Computed values

## ZnHfN$_{2}$ in P3m1
PBEsol on HSE06 bands+SOC results
electron mobility averaged over all directions at room temperature: 27.01 cm² V⁻¹ s⁻¹
electron mobility (⊥ c, 300 K): 33.30 cm² V⁻¹ s⁻¹
electron mobility (∥ c, 300 K): 14.45 cm² V⁻¹ s⁻¹
direction-averaged hole drift mobility at room temperature: 126.2 cm² V⁻¹ s⁻¹
basal-plane hole mobility at room temperature: 158.7 cm² V⁻¹ s⁻¹
c-axis hole mobility at room temperature: 61.24 cm² V⁻¹ s⁻¹

## Ga4BAs3Sb2 in R3m
SG4 results
volume: 23 Å^3/atom

## ordered Ta$_{0.25}$Nb$_{0.75}$C in Pm$\bar{3}$m
r2SCAN results
crystallographic density D$_{x}$: 9.394 g/cm³
average nearest-neighbor distance ⟨d$_{NN}$⟩: 2.239 Å
cell length a: 4.477 Å
mean distance d$_{avg}$ of the 6 nearest atoms from the Nb site: 2.239 Å

## InSbO3 in Pna21
r2SCAN results
remark: doubtful: two programs disagree under PBEsol
cell parameter along the c axis: 5.655 Å

## chalcopyrite CuGaTe2 in I-42d
r²SCAN+D3(BJ) results
formation energy: -0.3 eV per atom
expt.: formation enthalpy -168.2 kJ/mol, or -0.4358 eV/atom

## CdI2-type silicon disulfide, +1% uniaxial strain along [11-20]
LDA results
calculated E$_{g}$: 1.1 eV

## B$_{2}$Sc$_{3}$N$_{5}$ in R3m
PBEsol results
volume: 11 Å^3/atom

## ZrMoSe$_{3}$Te in P3m1, -0.5% biaxial strain in the (0001) plane
rVV10 results
density of states within about 0.2 eV of the Fermi energy: 0.468 states/eV per atom
strain-induced change in total energy: 0.582 meV atom⁻¹
mean in-plane stress (negative in compression): -0.560 GPa

## YRu$_{2}$AsSi in I4mm
MACE-MPA-0 (machine-learned potential) results
lowest Γ-point phonon frequency excluding acoustic modes (imaginary reported as negative): 102.8 cm^-1

## Hg$_{3}$SSe$_{2}$ in I$\bar{4}$m2
PET-OMat-S (machine-learned potential) results
G$_{H}$: 15.14 GPa
Hill-averaged Young's modulus: 40.63 GPa
C11: 69.04 GPa
C12: 22.13 GPa
C13: 37.57 GPa
C33: 53.43 GPa

## InGa3Te2S2 in P3m1, at 6 GPa
rVV10 results
volume: 24 Å^3/atom

## Zn3Cu in Pmmm
HSE06 results
remark: doubtful: it relaxed to a cell whose proportions differ from the given one's by over 8%
formation energy: 0.0 eV per atom
expt.: Zn3Cu (phase not stated): formation enthalpy -30.1 kJ/mol, or -0.0781 eV/atom (298 K)